First-principles data

ferroelectric Pca2_1 Hf₀.₅Zr₀.₅O₂(111) film sandwiched between Ru(0001) electrodes under short-circuit conditions, 6 cation planes thick, ordered alloy, hcp Ru strained to fit the film, abrupt single-domain model, polarization counted from cubic fluorite, with Zr in place of all the outermost cations at its top interface, polarized toward the top interface
functional: r2SCAN+rVV10
remark: the same calculation in HSE06 missed its lab check
Φ_n (P pointing away from the interface): 1.83 eV
electron barrier height for polarization directed toward the interface: 2.10 eV
hole injection barrier at the electrode from which the polarization points away: 2.75 eV
hole barrier height for polarization directed toward the interface: 2.48 eV

ferroelectric t-PbZr₀.₅Ti₀.₅O₃(001) (P4mm) between (001)-oriented gold plates with no voltage across them, 17 cation planes thick, ending in PbO, ordered alloy, fcc Au strained to fit the film, abrupt single-domain model
functional: RPBE on r2SCAN+rVV10 geometries
remark: the same calculation in HSE06 missed its lab check
Φ_n (P pointing away from the interface): 1.99 eV
electron barrier height for polarization directed toward the interface: 0.86 eV
hole injection barrier at the electrode from which the polarization points away: 0.52 eV
hole barrier height for polarization directed toward the interface: 1.65 eV